First-principles data

* chalcopyrite BeSnP2, (110) surface, thickness t = 5.7 Å: BLYP (remark: doubtful: it includes the strain energy of another functional's geometry) surface energy 0.7 J/m2
* Sr2Cu6P5 [I4/mmm, tetragonal], (101) surface, thickness t = 12.2 Å: r2SCAN+D4+SOC (remark: doubtful: it includes the strain energy of another functional's geometry) surface energy 1.1 J/m2
* Al2Ti [Fm-3m, cubic], (111) surface, thickness t = 10.7 Å: MACE-MPA-0 (machine-learned potential) (remark: doubtful: the cells may differ in a second way, such as a distortion that only some of them made, so their differences needn't come from the stated change) surface energy 0.5 J/m2
* CuAl3 [C2/m], (010) surface, 6.9 Å film: PET-MAD-S 1.6 (machine-learned potential) surface energy 1.2 J/m2
* tetragonal tungsten monoboride, (110) surface, thickness t = 5.5 Å: SevenNet-0 (machine-learned potential) surface energy 2.3 J/m2
* BiNbTe4 [Imma, orthorhombic], (110) surface, thickness t = 5.7 Å: SevenNet-l3i5+D3(BJ) (machine-learned potential) surface energy 0.4 J/m2
* rutile (titanium dioxide), (001) surface, thickness t = 5.9 Å: r2SCAN (remark: doubtful: it includes the strain energy of another functional's geometry) surface energy 1.2 J/m2; vs measured: TiO2 (rutile, P42/mnm): mean surface energy = 2.2 J/m² (anhydrous surface)
* SrZn2As2 [P-3m1, trigonal], (11-20) surface, thickness t = 6.4 Å: CHGNet 0.3.0 (machine-learned potential) surface energy 0.3 J/m2
* TiMoGe2 [P-6m2, hexagonal], (010) surface, thickness t = 4.5 Å: r2SCAN (remark: doubtful: it includes the strain energy of another functional's geometry) surface energy 1.7 J/m2
* ScGaAl2P4 [P4/mmm, tetragonal], (110) surface, thickness t = 7.7 Å: SevenNet-0 (machine-learned potential) surface energy 0.5 J/m2
* CoPd [R-3m, rhombohedral], (11-20) surface, thickness t = 9.4 Å: PET-OMat-S (machine-learned potential) surface energy 1.7 J/m2
* MgZn2O3 [Imm2], (010) surface, 14.7 Å film: SevenNet-l3i5 (machine-learned potential) surface energy 0.9 J/m2
* CdZnSSe [R3m, rhombohedral], (11-20) surface, thickness t = 8.1 Å: PBEsol+D3(BJ) (remark: doubtful: it includes the strain energy of another functional's geometry) surface energy 0.6 J/m2
* Li2SnN2 [P-3m1, trigonal], (11-20) surface, thickness t = 6.5 Å: revPBE+D3(BJ) (remark: doubtful: it includes the strain energy of another functional's geometry) surface energy 2.2 J/m2
* WTeO6 [R-3, rhombohedral], (10-10) surface, thickness t = 4.4 Å: r2SCAN (remark: doubtful: it includes the strain energy of another functional's geometry) surface energy 0.8 J/m2
* B-type scandium oxide, (100) surface, thickness t = 17.2 Å: PBEsol surface energy 1.2 J/m2
* W2CoB2 [Immm, orthorhombic], (100) surface, thickness t = 7.9 Å: RPBE (remark: doubtful: it includes the strain energy of another functional's geometry) surface energy 3.8 J/m2
* SrMg2 Laves phase, (10-10) surface, thickness t = 16.7 Å: WC (remark: doubtful: it includes the strain energy of another functional's geometry) surface energy 0.6 J/m2
* In4AlP3As2 [Cm, monoclinic], (010) surface, thickness t = 8.3 Å: MACE-MPA-0 (machine-learned potential) surface energy 0.5 J/m2
* ZrCuSiAs [P4/nmm, tetragonal], (100) surface, thickness t = 5.5 Å: optB88-vdW (remark: doubtful: it includes the strain energy of another functional's geometry) surface energy 1.9 J/m2
* magnesium silicon nitride [R-3m, rhombohedral], (11-20) surface, thickness t = 5.7 Å: PET-MAD-S 1.6 (machine-learned potential) surface energy 1.9 J/m2
* α-copper indium diselenide, (110) surface, thickness t = 4.2 Å: PET-OMat-S+D3(BJ) (machine-learned potential) surface energy 0.5 J/m2
* AgInSn [P3m1, trigonal], (11-20) surface, thickness t = 5.2 Å: LDA (remark: doubtful: it includes the strain energy of another functional's geometry) surface energy 0.6 J/m2
* TiIn [P4/mmm, tetragonal], (110) surface, thickness t = 10.5 Å: PBEsol surface energy 1.4 J/m2